Simulation summary

With r2SCAN+rVV10, we obtain for an individual ruthenium atom adsorbed on the (100) surface of copper under an equibiaxial compressive strain of 3% (remark: not checked against measurements) a lowest hopping diffusion barrier of 0.661 eV and an activation barrier for atomic exchange between the adatom and the surface layer of 0.969 eV.
With rev-vdW-DF2, we obtain for CH3N(a) → CH2N(a) + H(a) on the Rh(111) facet a C-H bond length in the transition state (breaking bond) of 1.52 Å, a magnitude of the imaginary frequency at the transition state in the rigid-slab approximation of 818 cm⁻¹, a net QTAIM charge on the adsorbate in the transition state of -0.40 e and a ZPE correction to E_a,fwd of -0.15 eV.
With ωB97M-V/SMD//B3LYP-D4 with 12 explicit outer waters, we obtain for the aqueous species Ru(C2H4NO2)(H2O)4⁺ (octahedral, singlet, ligand bound by 1 amine N and 1 carboxyl O; ligand, in any protonation state: glycinate) a total IAO charge of the explicit outer hydration shell of 0.31 e.
Calculations on the band of the Si-O stretch of OH bonded to Hf and Si (mixed with the motion of the slab's own bonds; one mode per cell) at the reacting site after the step Hf-O-H* + SiH3(NiPr2) → Hf-O-SiH3* + HNiPr2 (earlier: HfCl4 binds at O-H and loses Cl as HCl, then H2O replaces the grafted group's Cl with OH, releasing HCl (three times)) on (101) surface of α-cristobalite SiO2 with 4.9 Q³ silanols/nm² (supercell cross-section 1.6 nm²) with GGA-PBEsol (remark: not checked against measurements; the product may have lower forms) yield an out-of-plane IR intensity per cell of 56 km/mol.
Calculations on an O atom (bonded to 2 In, 1 Ga and 1 Zn; 2.67 Å from the defect) at an O vacancy holding one H (charge +1; as H on metal; the missing O was bonded to 2 Ga and 1 Zn; nearest metals Zn at 2.0 Å, Ga at 2.5 Å, Ga at 3.3 Å, In at 3.6 Å and In at 3.7 Å) in low-density amorphous InGaZnO4 (4.75 g/cm³) with r²SCAN (remark: not checked against measurements; a learned potential made the glass; includes a lasting rearrangement of the glass; without the cell's charged background, about 0.2 eV higher per unit of positive charge; with the core hole its sign may differ) yield an initial-state O 1s core-level shift (CLS) from the mean O binding energy in the defect-free film of 0.79 eV and an initial-state oxygen 1s core-electron binding energy minus that of the same atom without the defect of -0.15 eV.
Calculations on the reaction H2O(g) → O(surface) + H2(g) on H-terminated Si0.5Ge0.5(100)-(2×1) (one H per dimer atom) after adsorption of 1.6 O atoms/nm² (1.23 nm^2 surface supercell) with r2SCAN+rVV10 (remark: this method missed its lab check on metals; a rebuilt layer, which a real surface needn't reach; one random arrangement of the alloy) yield a mean ΔE_rxn from zero up to this coverage of -1.20 eV.
Calculations on the gas-phase dissociative electron attachment e⁻ + Te(iPr)Cl → TeCl + iPr⁻ with CCSD(T)//ωB97X-D3(BJ) (remark: not checked against measurements) yield a thermochemical threshold E_th(0 K) of 2.36 eV.
With r2SCAN+rVV10, we obtain for Al–Si co-doped polar o-phase Hf0.5Zr0.5O2 (Pca2_1) with Al on 6.25% and Si on 3.12% of cation sites, compensated by vacancies on 1.56% of O sites (zero stress, single Zr15Hf14Al2SiO63 SQS, lowest-energy unconstrained switching path found, 32 f.u. reversed) (remark: not checked against measurements; the polar phase is strongly distorted) a transition-state energy for polarization switching, relative to the initial polar state of 19.5 meV per formula unit.
With r2SCAN+rVV10, we obtain for polar orthorhombic HfO2 (space group 29) with cation-site Yb at 6.25% and compensating O vacancies on 1.56% of the O sublattice (stress-free, Hf30Yb2O63 SQS supercell, one configuration) a mean q_B(Yb) of 2.20 e, a mean q_B(Hf) of 2.73 e and a mean q_B(O) of -1.37 e.
Calculations on SiGe (F-43m) with a substitutional tin concentration of 1.5×10²¹ cm⁻³ (6.25% of the silicon sublattice) (atomically ordered alloy, neutral dopants on a regular lattice, r2SCAN cell of the dopant-free crystal, SOC off) with r²SCAN (remark: the same calculation in HSE06 missed its lab check) yield a calculated dopant-induced band-gap change ΔE_g between host-derived band edges of -0.054 eV.
With r2SCAN on r2SCAN+rVV10 geometries, we obtain for intact adsorbed InCl3 on Ru(0001), with a quarter layer of O in hcp hollows (2×2) (coverage 0.99 per nm²) (remark: partly dissociated, with a bond stretched by over 18%; at best metastable, as a reacted form is lower) a work function with the adsorbate present of 6.02 eV.
Calculations on the gas-phase reaction La(OiPr)3 → LaH(OiPr)2 + Me2CO with ωB97M(2)//PBE0-D3(BJ) (remark: not checked against measurements) yield a reaction enthalpy change, ΔH_rxn (298 K) of 232.9 kJ/mol.
Calculations on the aqueous oxidation of the Ga-Sb bond of GaCl2(H2O)-SbH2 (a cluster model of GaSb) by H2O2 (3 further explicit waters, etchant at 1 mol/L, multistep oxidation) with B3LYP-D4/C-PCM (remark: this method missed its lab check; B3LYP-D4 and ωB97M-V disagree, so the saddle may be misplaced; the metal has fewer neighbors than in many solids, so may react far more easily than its film; the metal may hold too few waters; ωB97M-V's barriers on metals are below measured ones) yield a Gibbs free energy rise ΔG (25 °C, between the two barrier-defining points of ωB97M-V) of 71.6 kJ/mol.
With r²SCAN, we obtain for the Σ21 (4-21)[11-2] symmetric tilt grain boundary in CsCl-type RuAl (remark: not checked against measurements) a W_sep of 3.71 J/m².
With LAK on r2SCAN geometries, we obtain for a Zn atom (neighbours O at 1.84, 1.89 and 2.13 Å; nearest metal Ga at 2.72 Å; 2.14 Å from the defect) at an O vacancy holding one H (charge 0; as H on metal; the missing O was bonded to 2 Ga and 2 Zn; nearest metals Ga at 1.6 Å, Ga at 1.7 Å, Zn at 2.1 Å, Zn at 2.4 Å and Zn at 2.9 Å) in amorphous Ga-Zn oxide (Ga:Zn = 1:1) (remark: a learned potential made the glass; this form is never the stable one in HSE06) an atomic s spin population ρ_s in the PAW sphere of 0.023 electrons, a p-projected spin density integrated over the atomic PAW sphere of 0.038 electrons and a l = 2 spin population in the atom's PAW augmentation sphere of 0.013 electrons.
Calculations on MoO2Cl2* → MoO2Cl* + Cl* on Mo(110) precovered with 10.7 Si/nm² (cell cross-section 1.12 nm^2) with rev-vdW-DF2 yield a Mo-Cl bond length in the transition state (breaking bond) of 3.19 Å, a magnitude of the imaginary frequency at the transition state in the rigid-slab approximation of 46 cm⁻¹, a net QTAIM charge on the adsorbate in the transition state of -1.51 e and a ZPE correction to E_a,fwd of -0.01 eV.
With rev-vdW-DF2//r2SCAN+rVV10, we obtain for the etch step (*Si)2(*SiH)SiBr + HCl(g) → (*Si)2SiBrCl + *SiH2 (HCl breaking the Si-Si dimer bond) on Si(100)-(2×1), with one H on each dimer atom (1.18 nm² cell) (remark: not checked against measurements) a ΔE (separated reactants → product) of -0.59 eV.
With scalar-relativistic LDA, we obtain for a neutral Ga atom interacting with a neutral Rb atom in vacuum (lowest state identified, atoms colliding head-on, vs. initial relative kinetic energy) (remark: not checked against measurements) an apsis of the collision at 1000 eV of 0.606 Å and an apsis of the collision at 3000 eV of 0.4218 Å.
With HSE, we obtain for wurtzite-type AlN with indium substituted on 8.33% of the cation sites (stress-free, Al44In4N48 SQS supercell, one configuration) (remark: not checked against measurements) a lattice parameter a of 3.139 Å and a cell length c of 5.032 Å.
With ωB97M-V//ωB97X-D3(BJ), we obtain for the gas-phase ion-pair formation e⁻ + SiMe2(SH) → SiMe(SH)⁺ + CH3⁻ + e⁻ (remark: not checked against measurements) a thermochemical threshold E_th(0 K) of 10.29 eV.
With r2SCAN+rVV10//rev-vdW-DF2, we obtain for breakdown of Co(CH2CCH2)(CO)3 already adsorbed on cobalt (0001) into Co(CO)3* and CH2CCH2* (remark: the same calculation in rev-vdW-DF2 missed its lab check; its magnetic state may differ from rev-vdW-DF2's) a forward barrier E_a,fwd, referenced to the adsorbed reactant of 0.51 eV.
With RPBE + Boltzmann transport with electron-phonon scattering, we obtain for gamma2′-CdAu (c > a > b) (remark: the same calculation in r2SCAN missed its lab check) an a-axis phonon-limited resistivity at 295 K of 9.32 μΩ cm, a phonon-limited electrical resistivity along b at 295 K of 11.3 μΩ cm, a ρ_c(295 K), phonon-limited of 11.0 μΩ cm, an electron-phonon resistivity ρ_e-ph at 295 K (inverse of the orientationally averaged conductivity) of 10.5 μΩ cm and a carrier mean free path of the electrons at 295 K, as the ρλ product over the electron-phonon resistivity of 9.22 nm.
Calculations on an O atom (bonded to 2 Ga and 1 Zn; to 1 In, 1 Ga and 1 Zn without the defect; 3.68 Å from the defect) at interstitial H (charge -1; as a hydroxyl; nearest metals Ga at 2.4 Å, Ga at 2.4 Å, In at 2.6 Å, In at 2.6 Å and Ga at 3.0 Å) in amorphous InGaZnO_x (In/Ga/Zn molar ratio 1/3/2) with HSE06 on r2SCAN geometries (remark: such values missed their lab check; a learned potential made the glass; it may ionize in a larger cell; metals trap two of the electrons, and in HSE06 such forms are almost never as stable as charge +1; the sign means little, as η is near 1) yield a C_Q (e²qQ/h) of ¹⁷O of -5.83 MHz.
With HSE, we obtain for polar orthorhombic ZrO2 (space group Pca2_1) with 6.25% of the cations replaced by Gd and 6.25% by Nb (mechanically free, single Zr28Gd2Nb2O64 SQS, monodomain, long axis as 1, polarization as 3, sign of P taken from the fluorite reference) (remark: not checked against measurements) a piezoelectric modulus d33 of -1.9 pm/V, a piezoelectric modulus d31 of -6.0 pm/V, a piezoelectric modulus d32 of -2.5 pm/V, a piezoelectric modulus d15 of -4.8 pm/V, a piezoelectric modulus d24 of 8.5 pm/V and an effective piezoelectric coefficient d33,f of a clamped film along c of -4.13 pm/V.
Calculations on the gas-phase dissociative electron attachment e⁻ + RhH(PF3)3 → Rh(PF3)3 + H⁻ with B2GP-PLYP-D3(BJ)//ωB97X-D3(BJ) (remark: not checked against measurements) yield a thermochemical threshold E_th(0 K) of 2.64 eV.
Calculations on crystalline InGaZnO4 (R3m) at a substitutional F doping level of 3.1×10²¹/cm³ (O-site fraction 6.25%) (crystal with Ga and Zn in separate layers, periodic array of neutral dopants, site beside 1 Ga and 3 Zn, at the undoped r2SCAN lattice, site symmetry 3m, no spin-orbit coupling) with TASK on r2SCAN geometries (remark: not checked against measurements; another form is close in energy, and other methods may prefer it) yield a Fermi energy measured from the bottom of the conduction band of 1.904 eV.
With binary-encounter-Bethe (BEB) theory on Hartree-Fock orbitals with an ωB97M-V threshold, we obtain for gaseous Ir(CO)3(NO) (name: tricarbonyl(nitrosyl)iridium) (remark: not checked against measurements; Hartree-Fock's electronic state may differ from DFT's) a total ionisation cross section σ_ion for 70 eV electrons of 14.9 Å², a total ionisation cross section σ_ion for 100 eV electrons of 15.2 Å², a total ionisation cross section σ_ion for 200 eV electrons of 13.1 Å², a total ionisation cross section σ_ion for 500 eV electrons of 8.17 Å² and a total ionisation cross section σ_ion for 1000 eV electrons of 5.09 Å².
With RPBE ΔSCF on r2SCAN+rVV10 geometries, we obtain for a C atom (bonded to H and 3 C; one of 3 alike) of gaseous tris(isopropylcyclopentadienyl)lanthanum (La(iPrCp)3) (molecule in isolation) (remark: its lab check passed, but lacked some of these elements) a C 1s core ionization energy (vacuum-level reference, calibrated using one measured peak) of 290.49 eV and a C 1s core-level shift with respect to C bound to 4 H atoms in gaseous CH4 of -0.35 eV.
With PBE0-D3(BJ)//ωB97X-D3(BJ), we obtain for gaseous ZrO (name: zirconium monoxide) (remark: not checked against measurements; a ground state's spin is unsure) an E(neutral) − E(anion) with both at the neutral equilibrium geometry of 1.10 eV and an electron affinity E(optimized neutral) − E(optimized anion) of 1.13 eV.
Calculations on the Mg_Ba defect in tetragonal perovskite barium titanate with HSE (remark: the perfect host is probably unstable at 0 K; the carriers may be the host's own; a charge may not be stable; the host's gap is unsure) yield a (4+/2+) charge transition level above the VBM of 0.42 eV, a (4+/2+) charge transition level below the CBM of 2.95 eV, a (2+/0) charge transition level above the VBM of 0.65 eV and a (2+/0) charge transition level below the CBM of 2.71 eV.
Calculations on an O atom (bonded to 3 In; 3.54 Å from the defect) at an O vacancy holding one H (charge +1; as H on metal; the missing O was bonded to 4 In; nearest metals In at 2.0 Å, In at 2.3 Å, In at 2.6 Å, In at 2.6 Å and In at 3.5 Å) in amorphous In-Ga-Zn oxide (In:Ga:Zn = 4:1:1) with r²SCAN (remark: not checked against measurements; a learned potential made the glass; without the cell's charged background, about 0.2 eV higher per unit of positive charge; with the core hole its sign may differ) yield an initial-state O 1s core-level shift (CLS) from the mean O binding energy in the defect-free film of 0.44 eV and an initial-state oxygen 1s core-electron binding energy minus that of the same atom without the defect of 0.21 eV.
With r²SCAN, we obtain for HfO2 (Pca2₁) doped with Ce at 6.25% of the cation sublattice ((001) film, -2% epitaxial strain, one Hf30Ce2O64 SQS supercell) (remark: not checked against measurements) a lattice parameter a of 5.163 Å, a unit-cell edge b of 4.957 Å and a cell length c of 5.157 Å.